First-principles data

1. gaseous Si(vinyl)F2, name: difluoro(vinyl)silicon: binary-encounter-Bethe (BEB) theory on G0W0 levels//ωB97X-D3(BJ) (remark: not checked against measurements) electron impact energy at maximum σ$_{ion}$ 86 eV
2. gaseous InCl2(NiPr2), name: dichloro(diisopropylamido)indium: binary-encounter-Bethe (BEB) theory on G0W0 levels//ωB97X-D3(BJ) (remark: not checked against measurements) electron impact energy at maximum σ$_{ion}$ 74 eV
3. gaseous InF(OH), name: fluoro(hydroxo)indium: binary-encounter-Bethe (BEB) theory on G0W0 levels//ωB97X-D3(BJ) (remark: not checked against measurements) electron impact energy at maximum σ$_{ion}$ 98 eV
4. gaseous AlBr3, name: aluminium tribromide: binary-encounter-Bethe (BEB) theory on G0W0 levels//ωB97X-D3(BJ) (remark: not checked against measurements) electron impact energy at maximum σ$_{ion}$ 60 eV
5. gaseous GaMe2(GeH3), name: (germyl)dimethylgallium: binary-encounter-Bethe (BEB) theory on G0W0 levels//ωB97X-D3(BJ) (remark: not checked against measurements) electron impact energy at maximum σ$_{ion}$ 66 eV
6. gaseous ClO, name: chlorine monoxide: binary-encounter-Bethe (BEB) theory on G0W0 levels//ωB97X-D3(BJ) (remark: not checked against measurements) electron impact energy at maximum σ$_{ion}$ 85 eV
7. gaseous Si(OH)2(OEt)2, name: diethoxydihydroxysilane: binary-encounter-Bethe (BEB) theory on G0W0 levels//ωB97X-D3(BJ) (remark: not checked against measurements) electron impact energy at maximum σ$_{ion}$ 83 eV
8. gaseous Sn(NMe2)2, name: bis(dimethylamido)tin: binary-encounter-Bethe (BEB) theory on G0W0 levels//ωB97X-D3(BJ) (remark: not checked against measurements) electron impact energy at maximum σ$_{ion}$ 68 eV
9. gaseous Al(OiPr), name: isopropoxoaluminium: binary-encounter-Bethe (BEB) theory on G0W0 levels//ωB97X-D3(BJ) (remark: not checked against measurements) electron impact energy at maximum σ$_{ion}$ 69 eV
10. gaseous AlH3(CO), name: carbonyltrihydridoaluminium: binary-encounter-Bethe (BEB) theory on G0W0 levels//ωB97X-D3(BJ) (remark: not checked against measurements) electron impact energy at maximum σ$_{ion}$ 66 eV
11. gaseous AsMe2(SMe), name: (methanethiolato)dimethylarsine: binary-encounter-Bethe (BEB) theory on G0W0 levels//ωB97X-D3(BJ) (remark: not checked against measurements) electron impact energy at maximum σ$_{ion}$ 64 eV
12. gaseous GeF2Cl2, name: dichlorodifluorogermane: binary-encounter-Bethe (BEB) theory on G0W0 levels//ωB97X-D3(BJ) (remark: not checked against measurements) electron impact energy at maximum σ$_{ion}$ 85 eV
13. gaseous Te(OMe), name: methoxotellurium: binary-encounter-Bethe (BEB) theory on G0W0 levels//ωB97X-D3(BJ) (remark: not checked against measurements) electron impact energy at maximum σ$_{ion}$ 65 eV
14. gaseous SiMe3(NCO), name: (isocyanato)trimethylsilane: binary-encounter-Bethe (BEB) theory on G0W0 levels//ωB97X-D3(BJ) (remark: not checked against measurements) electron impact energy at maximum σ$_{ion}$ 76 eV
15. gaseous Bi(SH)3, name: tris(sulfanyl)bismuth: binary-encounter-Bethe (BEB) theory on G0W0 levels//ωB97X-D3(BJ) (remark: not checked against measurements) electron impact energy at maximum σ$_{ion}$ 56 eV
16. gaseous TeBr3, name: tellurium tribromide: binary-encounter-Bethe (BEB) theory on G0W0 levels//ωB97X-D3(BJ) (remark: not checked against measurements) electron impact energy at maximum σ$_{ion}$ 58 eV